Compound & Space group & Case & Theory & Remark & Result & expt. \\
\hline
GaAlSb2 & P-4m2 & Al vacancy & r2SCAN+rVV10 with HSE06 band edges & - & unpaired electron number in the q = +3 state 0.00 & - \\
Bi (0001) coating on graphite-type C (0001) & - & - & r2SCAN+rVV10 & this method failed its lab check & work of separation (WoS) 0.28 J m⁻²; work of adhesion (capped at twice the metal surface energy) 0.28 J m⁻² & Bi on C (graphite): work of adhesion = 0.095 J/m² (liquid metal, contact angle) \\
Fe2Pd8Au & No. 12 & - & r2SCAN + spin-orbit coupling & - & Fe orbital magnetic moment (spin quantization axis along b) 0.061 μB & - \\
Co2Ni5Pt2 & C2/m & - & r2SCAN & - & electric field gradient Vzz at Pt -3.14 ×10²¹ V/m²; Pt quadrupolar asymmetry parameter ηQ 0.94 & - \\